DFT results

[r2SCAN-D4//PBE0-D3(BJ)] gas-phase reaction Fe(acac)3 + HF → FeF(acac)2 + Hacac, acac: acetylacetonato (remark: not checked against measurements; a ground state's spin is unsure): reaction enthalpy at 298 K = 4.4 kJ/mol
[PBE0-D3(BJ)] gas-phase reaction CH3NCO → CH3N + CO (remark: not checked against measurements): reaction enthalpy at 298 K = 335.8 kJ/mol, reaction entropy at 298 K and 1 bar = 141 J/(mol K)
[ωB97M(2)//PBE0-D3(BJ)] gas-phase reaction cyclo[C(CH2CH3)(SiI3)CHCHCHCH] → cyclo[CHCHCHCHCI(CH2CH3)] + SiI2 (remark: not checked against measurements): reaction enthalpy at 298 K = 277.6 kJ/mol
[r2SCAN-D4//PBE0-D3(BJ)] the gas-phase reaction SiF3(NEt2) → SiF3(NHEt) + C2H4 (remark: not checked against measurements): reaction enthalpy at 298 K = 77.4 kJ/mol